Q: What does r2SCAN give for Zr3Al3C (Fd-3m)?
A: The field gradient Vzz (Zr) is -16.6 ×10²¹ V/m², the field gradient's asymmetry (Zr) is 0.06, the quadrupole coupling size (Zr) is 70.8 MHz, the highest NQR line (Zr) is 21.2 MHz, the field gradient Vzz (C) is -0.46 ×10²¹ V/m² and the field gradient's asymmetry (C) is 0.00.

Task: estimate the r2SCAN+rVV10 result for Co$_3$IrSe$_8$ (C2/m).
Answer: absorption of a small sphere in water (400 to 700 nm) 18 μm²/μm³ and absorption of a small sphere in water (700 to 1350 nm) 7.3 μm²/μm³

Q: What does HSE06 give for K$_3$O(NO$_2$) (I4cm)?
A: The calculated least direct gap is 1.39 eV and the calculated band gap with spin-orbit coupling is 1.31 eV.

Q: What does r2SCAN give for C$_7$H$_4$O$_2$ClF (P$\bar{1}$)?
A: The r2SCAN gap without the coupling is 3.54 eV.